Simulation summary

Crystal; Case; Functional; Minimum optical phonon frequency ω_min at the Γ point (imaginary modes negative) [1/cm]
cinnabar HgTe; pressure: 0.5 GPa; MACE-MPA-0 (machine-learned potential); 24.55